Simulation summary

Within r2SCAN, NbIrIn in P-62m is found to have a mean atomic volume of 17 Å^3/atom.